{"formula": "cubic YSc3O6", "sg": "Ia-3, cubic", "xc": "an independent-particle absorption spectrum (r2SCAN, shifted to HSE06's gap)", "remark": "by direct transitions alone, 0.69 eV above the indirect gap", "photon energy at which absorption reaches 1 per μm [eV]": 6.10}
{"formula": "trigonal LaHfSbO6", "sg": "P312, trigonal", "xc": "HSE06, with r2SCAN's spin-orbit correction", "computed band gap in the photodiode [eV]": 5.26}
{"formula": "defect chalcopyrite CdGa2Te4", "xc": "Boltzmann equation in r2SCAN", "share of the lattice thermal conductivity that is tunnelling between modes at 300 K by the Boltzmann equation in r2SCAN [%]": 1.11, "ratio of the best direction's lattice thermal conductivity to the worst's at 300 K by the Boltzmann equation in r2SCAN": 1.19, "lattice thermal conductivity in its worst direction at 300 K by the Boltzmann equation in r2SCAN [W/(m K)]": 3.37, "mean width of the phonons, as a share of their frequency, in r2SCAN at 300 K [%]": 1.0, "mean lattice thermal conductivity at 300 K by the Boltzmann equation in r2SCAN [W/(m K)]": 3.58}
{"formula": "hexagonal Sc2SbTe", "sg": "P6_3/mmc, hexagonal", "xc": "r2SCAN", "density [g/cm³]": 5.51, "energy above competing phases [meV/atom]": -13, "cohesive energy [eV/atom]": 4.49, "states at Fermi level [per eV per atom]": 0.63}
{"formula": "tetragonal MnCuAl2", "sg": "P4/mmm, tetragonal", "xc": "r2SCAN", "volume [Å³/atom]": 13.3}
{"formula": "tetragonal ordered Ge0.5Si0.5O2", "sg": "I-4, tetragonal", "xc": "an optimally tuned hybrid (PBE-based)", "tuned share of exact exchange at short range [%]": 35.4, "spread of the Wannier function that it's tuned on [Å²]": 1.45}
{"formula": "tetragonal Ti2Nb3", "sg": "I4/mmm, tetragonal", "xc": "r2SCAN", "computed band gap [eV]": 0.00}
{"formula": "Ca3Ag2Ge", "sg": "P-3m1", "xc": "r2SCAN", "density [g/cm³]": 4.66, "energy above competing phases [meV/atom]": 49, "cohesive energy [eV/atom]": 3.10, "states at Fermi level [per eV per atom]": 0.33}
{"formula": "tetragonal CsSn2Bi2", "sg": "I4/mmm, tetragonal", "xc": "r2SCAN+rVV10", "plasma frequency along a [eV]": 5.51, "plasma frequency along b [eV]": 5.51, "plasma frequency along c [eV]": 1.49, "highest plasma frequency of any direction [eV]": 5.51}
{"formula": "Ta3AlC4", "sg": "Pm-3m", "xc": "r2SCAN, for the best-conducting or the mean polarisation", "remark": "above a zero of ε1 at 1.71 eV that is too damped to count", "energy of the lowest plasmon for the best-conducting or the mean polarisation [eV]": 22.11}
{"formula": "orthorhombic HfSb", "sg": "Cmcm, orthorhombic", "xc": "r2SCAN", "width of the hyperbolic range of photon energy [eV]": 0.00, "chroma C*": 2, "lightness L*": 75, "redness a*": 1, "yellowness b*": 2, "least plasma energy over polarisations [eV]": 2.22}
{"formula": "inverse perovskite Ba3SiO", "xc": "r2SCAN", "formation energy [eV/atom]": -1.40}
{"formula": "double perovskite Sr2AlTaO6", "xc": "r2SCAN", "lattice thermal conductivity along a at 300 K by the Boltzmann equation in r2SCAN [W/(m K)]": 9.20, "lattice thermal conductivity along b at 300 K by the Boltzmann equation in r2SCAN [W/(m K)]": 9.20, "lattice thermal conductivity along c at 300 K by the Boltzmann equation in r2SCAN [W/(m K)]": 9.20, "free path beyond which half of the heat is carried at 300 K by the Boltzmann equation in r2SCAN [nm]": 7.0, "mean lattice thermal conductivity with one isotope of each element at 300 K by the Boltzmann equation in r2SCAN [W/(m K)]": 9.22, "share of the heat-carrying phonons' scattering that is by four-phonon collisions at 300 K by the Boltzmann equation in r2SCAN [%]": 15.6}
{"formula": "monoclinic Sc4SeS4", "sg": "C2/m, monoclinic", "xc": "r2SCAN", "shear modulus [GPa]": 49, "Young's modulus [GPa]": 120}
{"formula": "tetragonal Cd2SnSiP4", "sg": "I-4, tetragonal", "xc": "r2SCAN", "formation energy [eV/atom]": -0.23}
{"formula": "orthorhombic Pb3SnTe4", "sg": "Cmmm, orthorhombic", "xc": "r2SCAN+rVV10", "shear modulus [GPa]": 29, "Young's modulus [GPa]": 71}